{"formula": "(10-14) NiCl2", "case": "reaction Ni* + 2 Cl* + 2 THF(g) → Ni vacancy + NiCl2(THF)2(g) at a top Ni atom (originally bonded to 5 Cl), A = 1.44 nm² per surface cell", "xc": "rev-vdW-DF2//r2SCAN+rVV10", "remark": "not checked against measurements", "ΔE_overall per atom removed [eV]": 1.38}
{"formula": "unmodified (10-10) surface of B4-type (wurtzite) ZnO", "case": "reaction Zn* + 2 HCl(g) + 2 N2H4(g) → Zn vacancy holding 2 H + ZnCl2(N2H4)2(g) at a top Zn atom (originally bonded to 3 O), A = 1.34 nm² per surface cell", "xc": "ωB97M-V//r2SCAN+rVV10", "remark": "not checked against measurements; the last uptake includes an O atom's return to its site", "ΔE_overall per atom removed [eV]": -3.25}